Computed values

Compound, Method, Remark, d_min(adatom–Ti) at the lowest-energy adsorption site [Å], had at the global-minimum site (zero at the clean surface's outermost atom) [Å], Bader charge at the preferred adsorption site [e], Absolute Hirshfeld spin moment of the adatom at its most stable site [μ_B]
single Cl adatom on uncoated TiN(100), r2SCAN+rVV10, the program warned about an electronic state, 2.34, 2.42, -0.70, 0.00